First-principles data

Ba$_{7}$Hf$_{4}$O$_{13}$(O$_{2}$)$_{2}$ (P2$_{1}$/c, #14) by HSE06 -> calculated least direct gap 4.52 eV
NdPaO4 (I41/amd) by r²SCAN (remark: 4f moments left out) -> magnetic moment 0.00 μB/atom
scandium tellurate (P4$_{2}$/mnm, #136) by HSE06 -> volume 11.7 Å³/atom
Sn$_{5}$O$_{6}$ (P2$_{1}$/c, #14) by r2SCAN+rVV10 -> magnetic moment 0.00 μB/atom